the aqueous cleavage of the Si-N bond of Si(NH2)3-N(SiH3)2 (a cluster model of silicon nitride) by HF with H3O⁺, 3 further explicit waters, etchant at 1 mol/L, its parts already together, associative path / ωB97M-V/SMD//B3LYP-D4 (remark: this method missed its lab check) / third-intermediate (adduct) electronic energy relative to the reactants at infinite separation -174.1 kJ/mol / electronic energy of the fourth transition state relative to the separated reactants (Si-F forms) -147.3 kJ/mol / ΔE(INT4, adduct) vs. separated reactants -258.1 kJ/mol / electronic energy of the fifth transition state relative to the separated reactants (2 H transfers) -163.0 kJ/mol / ΔE_elec of the adduct Int5 relative to infinitely separated reactants -189.7 kJ/mol / electronic energy of the sixth transition state relative to the separated reactants (Si-N breaks) -176.0 kJ/mol
Nb1 Rh1 in #51 / RPBE (remark: not checked against measurements; the lattice has imaginary phonons at 295 K in one or more functionals) / combined area of the spin-up and spin-down Fermi surfaces 37.2 Å⁻² / average Fermi velocity 4.60 ×10⁵ m/s / DOS at E_F 0.904 states/(eV atom)
F-for-O substitution in the Ru(0001)/a-SiO2/Ru(0001) stack (excess O: 1.1 nm⁻²), in amorphous SiO2, 7.2 Å from the outermost electrode layer at interface 1, site with 2 Si nearest neighbours, areal density 10.5×10¹³ cm⁻² / LAK (remark: one site in one model; far spins add noise; not checked against measurements) / defect formation energy for electrons exchanged with the electrode Fermi level, with respect to F2 and O2 molecules 1.65 eV
InF3(01-12) surface, reaction In(hfac)3* → In vacancy + In(hfac)3(g) at a top In atom (originally bonded to 6 F), 1.17 nm² slab cell / RPBE//r2SCAN+rVV10 (remark: not checked against measurements; a state may be metastable; crowded by its periodic images) / desorption energy (E_des) of the etch product -1.64 eV
Al(N(CH3)2)Br2 fragment on the aluminum-terminated Al3Ti(110) surface / optB88-vdW//rev-vdW-DF2 (remark: the same calculation in rev-vdW-DF2 missed its lab check on binding energies) / harmonic free energy of adsorption at 10 Pa and 200 °C -1.12 eV / harmonic free energy of adsorption at 10 Pa and 300 °C -0.83 eV / harmonic free energy of adsorption at 10 Pa and 400 °C -0.54 eV
isolated Mo adatom on one Pt layer pseudomorphic with W(110) / transition-state theory on PBEsol with r2SCAN+rVV10's prefactor (remark: not checked against measurements; functionals disagree on its spin; the added element's arrangement is assumed) / hopping rate per path in the easiest direction at 25 °C 1.5e-05 s⁻¹ / hopping rate per path in the easiest direction at 100 °C 0.049 s⁻¹ / hopping rate per path in the easiest direction at 250 °C 510 s⁻¹ / hopping rate per path in the easiest direction at 400 °C 85000 s⁻¹
gas-phase dissociative electron attachment e⁻ + GaMe3(AsH3) → GaMe3⁻ + AsH3 / r2SCAN-D4//ωB97X-D3(BJ) (remark: not checked against measurements) / thermochemical threshold at 0 K 0.29 eV
monoclinic HfO2 in P21/c, Mg on Hf's site next to N on O's site, in its lowest form at each charge / DFT-HSE06 (remark: the supercell may bias an open shell's anisotropy; not checked against measurements) / dE_f/dε for biaxial strain in the (001) plane, tension positive, q = 0 -10 meV/% / strain derivative of the defect formation energy under uniaxial tension along [100], charge state 0 -38 meV/%
LaF3(0001) surface, reaction La* + N2H4(g) → La(N2H4)* at a top La atom (originally bonded to 9 F), 1.33 nm² slab cell / RPBE//r2SCAN+rVV10 (remark: not checked against measurements) / reaction energy for uptake of the ligand -0.46 eV
the gas-phase protolysis MoO2Cl2 + (CH3)2NNH2 → MoO2(CH3N(CH3)NH)Cl + HCl / ωB97X-D3(BJ) / length of the first reactant's molybdenum–chlorine bond undergoing reaction 2.24 Å / BO_Mayer(Mo–Cl) of the reacting bond in reactant 1 1.00 / Hirshfeld atomic charge on molybdenum in reactant 1 0.89 e / reacting H-N bond distance in reactant 2 1.01 Å / Mayer bond order (MBO) of the reactive H–N bond in the second reactant 0.99
the aqueous cleavage of the Si-O bond of Si(OSiH3)F2-OSiH3 (a cluster model of SiO2) by water (helped by NH4⁺), 3 further explicit waters, etchant at 1 mol/L, associative path / LC-ωPBE-D3(BJ)/SMD//B3LYP-D4 (remark: this method missed its lab check) / ΔG for forming the fourth intermediate, an adduct, from the isolated reactants at 25 °C 52.8 kJ/mol / TS4 Gibbs energy ΔG referenced to the separate reactants at 25 °C (Si–O bond rupture) 58.7 kJ/mol / G(product complex) − G(separated reactants) at 25 °C 39.6 kJ/mol
dissociation of adsorbed CH3N into CH2N* and H* on Si-terminated CoSi2(111) / RPBE//rev-vdW-DF2 (remark: not checked against measurements) / energy of reaction with all species adsorbed separately -0.13 eV
Al1 Ir1 in #221, interstitial fluorine diffusion, P_F2 = 1 bar, hypothetical dilute solution with compound formation suppressed / PBEsol + harmonic transition-state theory on rescaled r2SCAN geometries and vibrations (remark: not checked against measurements; the real crystal is probably full of vacancies, unlike this ideal one) / log10 P (permeability in atoms/m/s, T = 100 °C) -13.7 / log10 P (permeability in atoms/m/s, T = 400 °C) 0.5 / log10 P (permeability in atoms/m/s, T = 800 °C) 7.2
m-HfO2(001) between two Ti3AlC(001) contacts, Al atom (bonded to 8 Ti at 2.66 to 2.78 Å and 1 La at 3.31 Å; bonded to the added La; 0.4 Å into the electrode from the electrode's outer plane) at La on Hf's site (2.8 Å into the monoclinic HfO2(001) from the electrode's outer plane) in a stack / DFT-r2SCAN (remark: one small model of the interface; the stack's own moments are left out) / Bader partial charge q of aluminum (ground state) -1.26 e
isolated neutral Si–Au atom pair, lowest state identified, spin-unrestricted SCF / scalar-relativistic r2SCAN / spin-squared expectation value ⟨S²⟩ at 0.6 Å 0.76 / spin-squared expectation value ⟨S²⟩ at 0.7 Å 0.76 / spin-squared expectation value ⟨S²⟩ at 0.8 Å 0.76 / spin-squared expectation value ⟨S²⟩ at 0.9 Å 3.76 / spin-squared expectation value ⟨S²⟩ at 1 Å 3.76 / spin-squared expectation value ⟨S²⟩ at 1.1 Å 3.76
clean β-Si3N4(10-10) surface, Cl atom (in Cl2Hf; bonded to Hf) of reacted HfCl4 (split into Cl2Hf (on N and Si) and 2 × Cl (on Si)), surface coverage 0.76 nm⁻² / HSE06 ΔSCF on r2SCAN+rVV10 geometries (remark: its lab check passed, but had no case like this; other products may be lower) / Cl 2p3/2 XPS binding energy referred to the vacuum level of the surface before adsorption and calibrated to a single measured peak 205.16 eV
CH3NH* → CH3N* + H* on Ir(111) / r2SCAN+rVV10//rev-vdW-DF2 (remark: the same calculation in rev-vdW-DF2 missed its lab check) / activation energy from the adsorbed reactant 0.92 eV
gas-phase dissociative ionization e⁻ + GaMe3(C2H4) → GaMe2(C2H4) + CH3⁺ + 2 e⁻ / CCSD(T)//ωB97X-D3(BJ) (remark: not checked against measurements) / thermochemical threshold at 0 K 12.59 eV
reaction of [Ga(H2O)6]³⁺ with C3H3N2⁻ in water to give [Ga(C3H4N2)(OH)(H2O)4]²⁺ and H2O, ligand, in any protonation state: imidazole / PBE0-D3(BJ)/SMD//B3LYP-D4 with no outer waters (remark: the same calculation in ωB97M-V/SMD missed its lab check; the method's mean absolute error on like measurements is 8.8 log units) / log10 of the stability constant at 25 °C 27.7
gaseous TaO(NH2), name: amidooxotantalum / binary-encounter-Bethe (BEB) theory on Hartree-Fock orbitals with an ωB97M-V threshold (remark: not checked against measurements; Hartree-Fock's electronic state may differ from DFT's; spin-contaminated) / total EI cross section (50 eV) 8.61 Å² / total EI cross section (70 eV) 8.98 Å² / total EI cross section (100 eV) 8.71 Å² / total EI cross section (200 eV) 6.99 Å² / total EI cross section (500 eV) 4.17 Å² / total EI cross section (1000 eV) 2.55 Å²
CH3CH2CH3 adsorbed on Si-terminated TaSi2(10-12) / detailed balance with unit sticking on r2SCAN+rVV10//rev-vdW-DF2 (remark: the same calculation in rev-vdW-DF2 missed its lab check on binding energies) / log10(k_d/s⁻¹) for desorption at 200 °C 11.8 / log10(k_d/s⁻¹) for desorption at 300 °C 12.2 / log10(k_d/s⁻¹) for desorption at 400 °C 12.5
Os⁺ production in the gas phase through e⁻ + OsI → Os⁺ + I + 2e⁻ / ωB97M-V//ωB97X-D3(BJ) (remark: not checked against measurements) / thermochemical threshold at 0 K 10.86 eV
amorphous phase of In-Ga-Zn-O with 2:1:1 cation stoichiometry, Ga atom (bonded to 4 O; 2.80 Å from the defect) at an O vacancy holding two H (charge +2; as one H on metal and a hydroxyl; the missing O was bonded to 2 In and 2 Zn; nearest metals Zn at 1.9 Å, In at 2.2 Å, In at 2.2 Å, Zn at 2.6 Å and Zn at 3.5 Å) / DFT-r2SCAN (remark: such values missed their lab check; a learned potential made the glass) / C_Q (e²qQ/h) of ⁷¹Ga -20.5 MHz / η (EFG) 0.39
H_i defect in amorphous In-Ga-Zn oxide, cation ratio In:Ga:Zn = 2:2:1, charge state +1, hydroxyl group, bonds O–Ga 1.93 Å, O–Zn 2.05 Å, O–In 2.24 Å, nearest H···O contact 2.03 Å / DFT-r2SCAN (remark: a learned potential made the glass; this method's wavenumbers just missed their lab check) / calculated harmonic O-H stretch frequency 3488 1/cm / O–H distance 0.980 Å / QTAIM charge of H 0.62 e
vacuum-separated Hf0.5Zr0.5O2 (010) slab containing 8 cation planes and constructed from the antipolar orthorhombic structure (space group Pbca), indices based on a 10.0 × 5.2 × 5.1 Å unit cell, layered Hf/Zr ordering, bare surfaces / r2SCAN+rVV10 (remark: not checked against measurements) / surface energy per unit area (mean of both faces) 2.09 J/m² / energy measured from that of the bulk P21/c monoclinic structure 435.3 meV per cation / E_rel of the parent crystal (reference: bulk monoclinic P21/c) 21.6 meV per cation / unsigned vacuum potential jump ΔV_vac between opposite faces 0.98 eV
an isolated pair of neutral Ne and Xe atoms, lowest electronic state found, relative to the separate atoms / scalar-relativistic Hartree-Fock (remark: the same calculation in r2SCAN missed its lab check on noble gases' repulsion below 80 eV) / interaction potential at an internuclear distance of 0.5 Å 1056.0 eV / interaction potential at an internuclear distance of 0.6 Å 618.3 eV / interaction potential at an internuclear distance of 0.7 Å 388.2 eV / interaction potential at an internuclear distance of 0.8 Å 246.0 eV / interaction potential at an internuclear distance of 0.9 Å 153.9 eV / interaction potential at an internuclear distance of 1 Å 97.65 eV
ruthenium (0001) surface with adsorbed CH3, slab cell with a surface area of 1.02 nm² / RPBE//rev-vdW-DF2 / ΔE_ads per adsorbate (mean, 8.8 nm^-2, negative = exothermic) -1.39 eV / ΔE_ads per adsorbate (mean, 9.8 nm^-2, negative = exothermic) -1.21 eV / ΔE_ads per adsorbate (mean, 11.8 nm^-2, negative = exothermic) -0.83 eV
amorphous phase of In-Ga-Zn-O with 1:3:2 cation stoichiometry, In atom (neighbours O at 2.06, 2.14, 2.24, 2.27, 2.34 and 2.46 Å; nearest metal Ga at 2.97 Å; 6.35 Å from the defect) at an O vacancy holding one H (charge 0; as H on metal; the missing O was bonded to 2 Ga and 1 Zn; nearest metals Ga at 1.7 Å, Zn at 2.0 Å, Ga at 2.8 Å, Ga at 3.3 Å and Ga at 3.3 Å) / LAK on r2SCAN geometries (remark: not checked against measurements; a learned potential made the glass; it may ionize in a larger cell; the isotropic part lacks core polarization; this form is never the stable one in HSE06) / ¹¹⁵In isotropic hyperfine coupling constant 52.6 MHz / principal ¹¹⁵In hyperfine coupling constant of least magnitude 51.9 MHz / A_mid(¹¹⁵In) (hyperfine principal value of intermediate magnitude) 51.9 MHz / principal ¹¹⁵In hyperfine coupling constant of greatest magnitude 54.0 MHz
perovskite-phase SrTiO3 with Ba occupying 1 of the Sr sites in 4 formula units, (111) film at -2% biaxial strain, space group Pm, pseudocubic axes a ≤ b ≤ c, single domain at 0 K and fixed strain / r2SCAN+rVV10 with PBEsol's Born charges and ε∞ (remark: this method missed its lab check; a very soft mode makes the permittivity uncertain normal to the film; functionals disagree on how polar it is; for one orientation of the dopants; the cell is polar, so this may be a frozen ferroelectric's response; omits the quantum motion that keeps real SrTiO3 non-polar) / mean zero-frequency dielectric permittivity ε(0) 339 / through-thickness static relative permittivity 550 / static dielectric constant along a 339 / b-axis static dielectric constant 340 / static permittivity ε_c 340
gas-phase ion-pair formation e⁻ + GaH(NMe3) → Ga(NMe3)⁺ + H⁻ + e⁻ / ωB97M-V//ωB97X-D3(BJ) (remark: not checked against measurements) / thermochemical threshold at 0 K 6.83 eV
amorphous InGaZnO4 generated with a cooling rate of 270 K/ps, Ga atom (bonded to 4 O; 3.19 Å from the defect) at an O vacancy (charge 0; the missing O was bonded to 2 In and 1 Zn; nearest metals Zn at 1.7 Å, In at 1.8 Å, In at 2.3 Å, Ga at 3.2 Å and Ga at 3.2 Å) / HSE06 on r2SCAN geometries (remark: such values missed their lab check; a learned potential made the glass) / C_Q (e²qQ/h) of ⁷¹Ga -15.3 MHz
second intermediate in the aqueous cleavage of the Si-Ge bond of SiH2(OH)-Ge(SiH3)3 (a cluster model of SiGe) by water, 3 further explicit waters, in pure water, associative path; at this point: with the bond broken and a new group on the center / ωB97M-V/SMD//B3LYP-D4 / IAO-derived charge of the silicon center 1.38 e / leaving-germanium IAO charge -0.63 e